Calculated properties

Compound & Space group & Case & Method & Remark & Formation energy [eV/atom] \\
\hline
SrZrO$_{2}$ & R3m, #160 & - & TPSS & doubtful: it includes the strain energy of another functional's geometry & -2.45 \\
CsSnClI$_{2}$ & Pmmm, #47 & - & PBE & - & -1.18 \\
Pb$_{3}$CdSeTe$_{3}$ & Pmmm, #47 & - & PBE & - & -0.42 \\
Mo2SeTe3 & P-3m1 & P-3m1 order with 5% unlike pairs & LDA & - & -0.30 \\
Ge$_{3}$Sb$_{4}$ & P6$_{3}$/m, #176 & - & PBEsol & - & 0.27 \\
Ta3Nb3Si2 & R32 & - & MACE-MPA-0 (machine-learned potential) & - & -0.37 \\
BiAlO3 & R3m & - & PBEsol & - & -2.20 \\
PbAs$_{2}$S$_{2}$Te$_{2}$ & R3m, #160 & - & LDA & - & -0.09 \\
SnGe$_{3}$Si$_{2}$N$_{8}$ & Pm, #6 & - & PBEsol & doubtful & -0.45 \\
Hg$_{2}$MnNiF$_{10}$ & P2$_{1}$/c, #14 & - & PBE+U & - & -2.11 \\
Pb3ZrTi2O9 & P4mm & - & LDA & doubtful: it includes the strain energy of another functional's geometry & -2.63 \\
ordered AlP$_{0.625}$As$_{0.375}$ & Pm, #6 & - & PBE & - & -0.57 \\
Co$_{2}$TaNbO$_{8}$ & C2/m, #12 & - & PBE+U & - & -2.31 \\
La$_{5}$Fe$_{6}$Co$_{13}$ & R$\bar{3}$m, #166 & - & PBE & - & -0.01 \\
MgZn2Te3 & Imm2 & - & PBEsol & - & -0.53 \\
KLaCrO4 & Cmmm & Amm2 order with 67% unlike pairs & PBE & - & -2.37 \\
Sc3Ta2N3O4 & I-4m2 & - & r²SCAN & - & -2.20 \\
Mg$_{4}$Hg$_{4}$S$_{5}$Se$_{3}$ & R3m, #160 & - & PBE & doubtful: it includes the strain energy of another functional's geometry & -0.70 \\
LiV8GaO16 & P-1 & - & PBE+U & - & -2.37 \\
WPt & R$\bar{3}$m, #166 & - & r²SCAN & doubtful: it includes the strain energy of another functional's geometry & -0.02 \\
Sn$_{2}$PbSi$_{5}$ & Cmm2, #35 & - & r²SCAN & - & 0.23 \\
Mg4HfTiO8 & C2/m & - & MACE-MPA-0 (machine-learned potential) & - & -3.09 \\
Mg$_{2}$PTe$_{2}$ & P6$_{3}$/mmc, #194 & - & PBE+D3(BJ) & - & -0.27 \\
GeHfCSn & Pmm2, #25 & - & PBEsol & doubtful: it includes the strain energy of another functional's geometry & 0.37 \\